First-principles data

With PBE+D3(BJ), we obtain for neutral antisite selenium on the germanium sublattice (SeGe) in SnGeSe₄ (P2/m) (24-atom supercell under +1.5% (100) biaxial strain ({0001} of the parent hexagonal lattice)) an average outward movement of the atoms coordinating the defect site of 0.073 Å and a largest displacement magnitude among host-lattice atoms of 0.082 Å.

Calculations on neutral antisite antimony on the tellurium sublattice (SbTe) in Sb₂Se₂Te (R3m) (biaxial ε∥ = +2% on (0001), 35 atoms/cell) with PBE+D3(BJ) yield an average outward movement of the atoms coordinating the defect site of -0.129 Å and a largest displacement magnitude among host-lattice atoms of 0.153 Å.

Calculations on neutral antisite cobalt on the copper sublattice (CoCu) in Co₂CuS₄ (I4₁/amd) (supercell of 28 atoms) with DFT (PBE) yield an average outward movement of the atoms coordinating the defect site of -0.092 Å and a largest displacement magnitude among host-lattice atoms of 0.093 Å.

Calculations on a neutral vacant selenium site (VSe) in Tl₃AsSe₂S (Cm) (supercell of 28 atoms) with DFT (PBE) yield an average outward movement of the atoms coordinating the defect site of 0.003 Å and a largest displacement magnitude among host-lattice atoms of 0.655 Å.

Calculations on neutral antisite iodine on the platinum sublattice (IPt) in PtRb₂I₆ (Fm3̄m) (supercell of 36 atoms) with DFT (PBEsol) yield an average outward movement of the atoms coordinating the defect site of 0.313 Å and a largest displacement magnitude among host-lattice atoms of 0.313 Å.

Calculations on a neutral vacant cesium site (VCs) in hexagonal MgCsCl₃ (supercell of 30 atoms) with DFT (PBE) yield an average outward movement of the atoms coordinating the defect site of 0.039 Å and a largest displacement magnitude among host-lattice atoms of 0.061 Å.